Calculated properties

- Cs3K3S2Se3Te (R3): DFT-r2SCAN me* 0.45 m₀
- AsCa2PRb2 (P4mm): DFT-r2SCAN me* 0.27 m₀
- LaLiPtSn (F-43m): AM05 (remark: doubtful) me* 0.52 m₀
- CaCd7O8 (P3m1): DFT-r2SCAN me* 0.15 m₀
- Sr2BiSbO6 (R-3): DFT-r2SCAN me* 0.47 m₀
- NbO4Sc (P21/c): DFT-PBEsol me* 0.68 m₀
- InAlN2 (P3m1), +1.5% uniaxial strain along [0001]: LAK me* 0.19 m₀
- GePt2SiTi2 (P-4m2): DFT-PBEsol (remark: doubtful) me* 0.54 m₀
- Al2P2Se5S (Cm): HLE16 (remark: doubtful) me* 0.47 m₀
- BrClO2Sr2Zn (I4mm): DFT-HSE06 me* 0.35 m₀
- Ca2InO3F (P4/nmm): vdW-DF3-opt1 me* 0.38 m₀
- NaICl2 (C2/c): DFT-r2SCAN me* 0.94 m₀